{"compound": "LiTiPtAl", "space_group": "P4/nmm", "method": "r2SCAN meta-GGA", "DOS near EF (about ±0.4 eV) [states/eV per atom]": 0.471}
{"compound": "LiSrBi", "space_group": "Pnma", "system": "Ca at the Sr position, 1 in 8", "method": "PET-OMat-S+D3(BJ) (machine-learned potential)", "energy of substitution [eV]": 0.10}
{"compound": "LiTl2TiCl6", "space_group": "P-3m1", "method": "PET-OMat-S (machine-learned potential)", "minimum optical phonon frequency ω_min at the Γ point (imaginary modes negative) [cm-1]": -31.50}
{"compound": "AuAl", "space_group": "P-6m2", "system": "Sn at the Al position, 1 in 12", "method": "r²SCAN+SOC", "DOS near EF (about ±0.4 eV) [states/eV per atom]": 0.264}
{"compound": "Cs2RhF4Cl2", "space_group": "I4/mmm", "system": "(100) face, 6.9 Å film", "method": "SevenNet-l3i5 (machine-learned potential)", "γ_surf [J m-2]": 0.12}
{"compound": "CsMgH3", "space_group": "R-3m", "system": "Ca at the Mg position (site 1 of 2), 8.33% Ca", "method": "HSE06 hybrid DFT", "lattice parameter a [Å]": 6.239, "unit-cell parameter c [Å]": 22.70, "mean distance between the dopant and its 6 nearest neighbours [Å]": 2.208, "atomic volume change ΔΩ/Ω0 [%]": 2.410}
{"compound": "Zn3In2Ge3N8", "space_group": "Cmm2", "system": "neutral Zn-on-Ge antisite defect (site 1 of 2), 32-atom cell", "method": "DFT (PBEsol)", "DOS near EF (about ±0.4 eV) [states/eV per atom]": 0.229}
{"compound": "CaLaCuTe3", "space_group": "P21/m", "system": "(010) face, 6.4 Å film", "method": "r²SCAN+rVV10", "E_vac − E_VBM [eV]": 4.19}
{"compound": "Ba7Al13", "space_group": "P-3m1", "method": "optPBE-vdW", "DOS near EF (about ±0.4 eV) [states/eV per atom]": 0.485}
{"compound": "Fe2NiTe2", "space_group": "Ibam", "system": "two-dimensional crystal, 1 layer", "method": "r²SCAN+D3(BJ)", "WF [eV]": 4.29}
{"compound": "WVO4", "space_group": "Pbcn", "system": "(010) face, 16.6 Å film", "method": "MGGAC", "remark": "not the ground state", "largest local spin magnetic moment μ_spin [Bohr magnetons]": 2.518}
{"compound": "TaMo3S4Se4", "space_group": "P1", "system": "Te at the Se position (site 3 of 4), 1 in 8", "method": "HSE06+D3(BJ)", "DOS near EF (about ±0.4 eV) [states/eV per atom]": 0.199}